Simulation summary

- Sc3SnO [#127]: SevenNet-l3i5 (machine-learned potential) (remark: doubtful) bulk modulus 76 GPa
- Si11C [#115], germanium replacing silicon (site 4 of 6), 1 in 44: GFN1-xTB (tight binding) density of states within about 0.4 eV of the Fermi level 0.077 states/eV per atom
- Y2Ru4BCP2 [#12]: r²SCAN+SOC formation energy -0.82 eV per atom
- Ti5GeSi2 [#69], arsenic replacing silicon, 1 in 8: r2SCAN lattice constant a 9.274 Å, lattice constant b 9.296 Å, lattice constant c 11.54 Å, mean distance from the doped site to its 9 nearest neighbours 2.594 Å, change in volume per atom 0.319 %
- InAl2P2As (100) [#119], 8.0 Å film: r2SCAN electron affinity 4.07 eV
- La2Zn3Ag5 [#5]: HSE06 density of states within about 0.4 eV of the Fermi level 0.527 states/eV per atom
- Au4Cu2Zn3 (001) [#12], 5.9 Å film: PET-OMAD-S (machine-learned potential) surface energy 0.98 J/m²
- Mg2Cd2Zn4Te5Se3 [#6]: PET-OMat-S+D3(BJ) (machine-learned potential) bulk modulus 46 GPa
- Hf3TiSe5Te3 [#156], antimony replacing selenium (site 5 of 5), 5% Sb: rev-vdW-DF2 density of states within about 0.4 eV of the Fermi level 0.321 states/eV per atom
- LaIrCoO6 [#149]: PBEsol net magnetic moment 0.29 μB per atom
- RuBiPb [#43]: HSE06 (remark: doubtful: the cell and its end members may not have kept one structure) energy of mixing from RuBi2 and RuPb2 in the Pnnm structure 88.13 meV/atom
- Co2AuSn4 [R-3m]: r2SCAN formation energy 0.00 eV per atom
- K2SiAs2 [Ibam], Ga substituting for Si, 1 in 10: LDA theoretical widest gap near the Fermi level 0.935 eV, theoretical gap between filled and empty levels 0.000 eV
- Ga2AlNP2 [I-4m2], (100) surface, 3.6 Å film: SOGGA ionization potential 5.20 eV
- CoAg2Cu3 [#164]: r2SCAN lowest optical phonon at the zone centre (negative if imaginary) 43.55 cm⁻¹
- Rb2TeBrCl3I2 [#8]: AM05 hole mass (harmonic mean over directions) 1.315 m_e
- zinc silicate [#164], nitrogen replacing oxygen (4-fold site), 6.25% N: HSE06 theoretical widest gap near the Fermi level 3.211 eV, theoretical gap between filled and empty levels 0.000 eV, net spin moment of the cell 1 μB, largest spin moment on one atom 0.471 μB [expt.: undoped Zn2SiO4 (willemite, R-3): band gap 5.4 eV]
- CrAl4 (101) [#87], 12.1 Å film: r²SCAN+SOC theoretical band gap 0.00 eV
- Ga8Te3Se5, arsenic replacing selenium (site 1 of 5) in a sheet, 20% As: r2SCAN (remark: doubtful) work function 5.46 eV
- La4In3 [R-3]: HSE06 density of states within about 0.4 eV of the Fermi level 0.773 states/eV per atom
- Ti5Co6Cu [Immm], (001) surface, 12.1 Å film: r2SCAN mean distance to the nearest neighbour 2.436 Å, distance between the film's outermost nuclei 10.51 Å, shortest distance between two atoms 2.308 Å
- TiPt2, (010) film, about 8 Å thick, with Pd for the outermost Pt: PBEsol+DMFT largest lasting moment of a d shell in the paramagnet 0.388 μB, largest instantaneous moment of a d shell 1.640 μB, mass enhancement of the quasiparticles 1.222
- Ta8Pd [#139]: EAM (force field) shear modulus (Hill average) 63.20 GPa, Young's modulus (Hill average) 170.0 GPa, elastic constant C11 239.9 GPa, elastic constant C12 156.5 GPa, elastic constant C13 154.0 GPa, elastic constant C33 239.7 GPa
- IrCuAl2 [#67], zinc replacing aluminum (14-fold site), 1 in 24: HSE06 (remark: doubtful) substitution energy 0.49 eV